First-principles data

1. LiCuMgS2 in No. 49: r²SCAN + spin-orbit coupling valence spin splitting 0.00 meV, valence spin splitting coefficient α 0.00 eV Å, conduction spin splitting 0.00 meV, conduction spin splitting coefficient α 0.00 eV Å
2. SrAsS3 in No. 1: r²SCAN + spin-orbit coupling valence spin splitting 5 meV, conduction spin splitting 12 meV
3. NaLi5Cl6 in C2/m: r²SCAN + spin-orbit coupling valence spin splitting 0.00 meV, valence spin splitting coefficient α 0.00 eV Å, conduction spin splitting 0.00 meV, conduction spin splitting coefficient α 0.00 eV Å
4. C13H14N2O6 in No. 1: r²SCAN + spin-orbit coupling valence spin splitting 0.00 meV, conduction spin splitting 0.00 meV
5. 2H-tungsten(IV) sulfide in No. 194: r²SCAN + spin-orbit coupling valence spin splitting 0.00 meV, valence spin splitting coefficient α 0.00 eV Å, conduction spin splitting 0.00 meV, conduction spin splitting coefficient α 0.00 eV Å
6. WMoS4 in No. 35: r²SCAN + spin-orbit coupling valence spin splitting 0.00 meV, conduction spin splitting 67 meV
7. Y3NbO7 in No. 2: r²SCAN + spin-orbit coupling valence spin splitting 0.00 meV, valence spin splitting coefficient α 0.00 eV Å, conduction spin splitting 0.00 meV, conduction spin splitting coefficient α 0.00 eV Å
8. C17H16O2 in No. 4: r²SCAN + spin-orbit coupling valence spin splitting 0.00 meV, conduction spin splitting 0.00 meV
9. RbK2NaI4 in No. 10: r²SCAN + spin-orbit coupling valence spin splitting 0.00 meV, valence spin splitting coefficient α 0.00 eV Å, conduction spin splitting 0.00 meV, conduction spin splitting coefficient α 0.00 eV Å
10. AlCl2F in Immm: r²SCAN + spin-orbit coupling valence spin splitting 0.00 meV, valence spin splitting coefficient α 0.00 eV Å, conduction spin splitting 0.00 meV, conduction spin splitting coefficient α 0.00 eV Å
11. C2H6AlBr3Te in Pbcm: r²SCAN + spin-orbit coupling valence spin splitting 0.00 meV, valence spin splitting coefficient α 0.00 eV Å, conduction spin splitting 0.00 meV, conduction spin splitting coefficient α 0.00 eV Å
12. K3Sc3HfS8 in No. 166: r²SCAN + spin-orbit coupling valence spin splitting 0.00 meV, valence spin splitting coefficient α 0.00 eV Å, conduction spin splitting 0.00 meV, conduction spin splitting coefficient α 0.00 eV Å